First-principles data

We ran TASK on a regular Ge-Ge bond with added 2 H near the interface of GeO2 on Ge(001) (1.1 Å from interface 1 on the Ge side) (remark: one site in one model; shallow levels aren't counted) and found that its stable charge across the gap of Ge is 0.00 e.